CaPtH2 [P4/mmm] was studied in DFT (r2SCAN), where its energy of formation equals -0.69 eV per atom.
B6 Ir9 Tm2 [P6/mmm] was studied in DFT (r2SCAN) (remark: 4f moments left out), where its net moment equals 0.00 μB per atom.
Within r2SCAN+D4, Ag2 Bi1 S4 Sb1 [Imma] is found to have an energy of formation of -0.27 eV per atom.
Within r2SCAN+rVV10, H3 S2 Tl1 [Pmma] is found to have a net moment of 0.00 μB per atom.
Be1 Ga1 Ir2 [Fm-3m] was studied in DFT (r2SCAN), where its density equals 15.48 g/cm³, its energy above competing phases equals 10 meV/atom, its cohesive energy equals 5.75 eV/atom and its states at Fermi level equals 0.19 per eV per atom.
Within r2SCAN+rVV10, Br20 Ca5 In4 Li6 [P-3] is found to have an energy of formation of -1.71 eV per atom.
Within r2SCAN+rVV10, I1 Te1 Y1 [Pmmn] is found to have a static permittivity of 11.5.
Within r2SCAN+rVV10, NbSCl2 [C2] is found to have an energy of formation of -1.33 eV per atom.
B1 Ni6 Si2 [P-62m] was studied in DFT (r2SCAN), where its net moment equals 0.00 μB per atom.
Ba2 Cu1 Na1 O4 [I4/mmm] was studied in r2SCAN+rVV10, where its density equals 5.60 g/cm³, its energy above competing phases equals -25 meV/atom and its cohesive energy equals 4.71 eV/atom.
CaYAu2 [Fm-3m] was studied in DFT (r2SCAN), where its width of the hyperbolic range of photon energy equals 0.00 eV, its chroma C* equals 19, its lightness L* equals 69, its redness a* equals 18, its yellowness b* equals 7 and its least plasma energy over polarisations equals 6.19 eV.
Cd1 I1 Sb1 Se2 [C2/m] was studied in DFT (r2SCAN), where its static permittivity equals 43.6.
Within DFT (r2SCAN), Ca1 Pd2 Sn1 [Fm-3m] is found to have an energy of formation of -0.70 eV per atom.
Within r2SCAN+rVV10, BeHI [P21/c] is found to have an energy of formation of -0.37 eV per atom.
Within DFT-PBEsol, La1 Mg3 Zn2 [P6/mmm] is found to have a volume of 21.9 Å³ per atom.
Within anisotropic Eliashberg theory in PBEsol, NbAs2S2 [R3m] is found to have a superconducting temperature by anisotropic Eliashberg theory of 7.3 K.
Within DFT (r2SCAN), Y2Os3Be [P63/mmc] is found to have a net moment of 0.00 μB per atom.
N1 O1 P1 [Pna21] was studied in hybrid DFT (HSE06), where its volume equals 14.5 Å³ per atom.
Within DFT-PBEsol, Bi1 Hg1 Ni3 S2 [R-3m] is found to have a phonon-limited resistivity at 300 K along the best direction of 27.39 μΩ cm, a ratio of the highest to the lowest resistivity by direction of 4.48, a phonon-limited resistivity at 77 K by Ziman's formula of 6.64 μΩ cm, a rise of the phonon-limited resistivity with temperature at 300 K of 0.36 % per K, a Drude lifetime of the electrons at 300 K of 12.9 fs and a plasma energy in PBEsol of 3.20 eV.
Ba1 Cu1 Ga3 [I4mm] was studied in r2SCAN+rVV10, from the optical spectrum, where its plasma energy of the free electrons equals 5.57 eV.
Within r2SCAN+D4, Ga1 Ge2 Te1 [R3m] is found to have an energy of formation of -0.21 eV per atom.
Within r2SCAN, of the electrons alone, at long wavelengths, Cs2W2O7 [P-3m1] is found to have a refractive index of 1.520 and a birefringence of 0.048.
Within DFT (r2SCAN), Ni1 Si3 Sr1 [I4mm] is found to have a plasma energy in r2SCAN of 4.86 eV, a resistivity at 300 K of a square wire 8 nm wide in r2SCAN of 29.3 μΩ cm, a phonon-limited resistivity at 77 K by Ziman's formula of 2.07 μΩ cm, a rise of the phonon-limited resistivity with temperature at 300 K in r2SCAN of 0.39 % per K, a Drude lifetime of the electrons at 300 K in r2SCAN of 10.4 fs and a ratio of the highest to the lowest resistivity by direction in r2SCAN of 1.9.
Within r2SCAN+rVV10, Se3 Ti1 [Cmcm] is found to have a net moment of 0.00 μB per atom.